{"compound": "monoclinic Rb₁₂IClBr₁₀", "space_group": "C2/m, #12", "method": "HSE06@PBE", "calculated bandgap energy [eV]": 4.78}
{"compound": "ZrMoS4", "space_group": "P2/m", "system": "at 4 GPa", "method": "rev-vdW-DF2", "calculated bandgap energy [eV]": 0.00}
{"compound": "tetragonal HfTiZr₂O₈", "space_group": "I-42m, #121", "method": "GW (G0W0@PBE)", "calculated bandgap energy [eV]": 5.27}
{"compound": "Bi₂Te₃", "system": "2D sheet, in-plane ε_xx = ε_yy = +1.5%", "method": "HSE06+D4", "calculated bandgap energy [eV]": 1.28}